Computed values

Crystal, System, Method, Remark, Result
bare TiN(100), "Hf atom (bonded to 10 C and 2 Cl) of intact adsorbed HfCp2Cl2, coverage 0.86 per nm²", r2SCAN ΔSCF on r2SCAN+rVV10 geometries, not checked against measurements; less sure for a transition metal in a compound, "initial-state part of the Hf 4f7/2 shift (relative to Hf bonded to 2 Cl and 10 C in gaseous HfCp2Cl2, after adding the adsorbate-free surface's work function) -0.54 eV"
(0001) surface of ruthenium with every fcc hollow occupied by one hydrogen atom, "Hf atom (in a molecule with no bond to the surface; bonded to 4 O) of intact adsorbed Hf(OMe)4, adsorbate coverage of 0.99 per nm²", r2SCAN ΔSCF on r2SCAN+rVV10 geometries, not checked against measurements; less sure for a transition metal in a compound, "initial-state part of the Hf 4f7/2 shift (relative to Hf bonded to 4 O in gaseous Hf(OMe)4, after adding the adsorbate-free surface's work function) 0.85 eV"
hydroxylated monoclinic HfO2 (-111) facet with 2.3 terminal OH and 2.3 μ-OH groups per nm², "surface Hf atom (bonded to 6 O, and to N of the adsorbate; 1.5 Å below the adsorbate-free surface's top heavy atom; one of 2 alike) beside the adsorbed product of the step O-Hf(NEtMe)3* + O → O-Hf(NEtMe)2(NMeCHMe)* + OH (earlier: Hf(NEtMe)4 binds at O-H and loses NEtMe as HNEtMe), adsorbate coverage of 0.76 per nm²", r2SCAN ΔSCF on r2SCAN+rVV10 geometries, "its lab check passed, but had no case like this; the product may have lower forms; less sure for a transition metal in a compound", initial-state term of ΔE_B(Hf 4f7/2) relative to the substrate line 0.05 eV